DFT results

- HfTiVSe6 (Cm): HSE06+D3(BJ) calculated bandgap 0.00 eV